First-principles data

[r2SCAN+rVV10] bare Al(111), surface Al atom (bonded to 9 Al, and to Ti of the adsorbate; 0.1 Å below the adsorbate-free surface's top heavy atom; one of 2 alike) beside the adsorbed product of the step TiCl4 → TiCl3* + Cl*, coverage 0.91 per nm² (remark: the product may have lower forms): shortest Al–Al bond = 2.74 Å, largest bonded Al–Al distance = 2.92 Å, interatomic distance of the Al-Ti bond (substrate to adsorbate) = 2.60 Å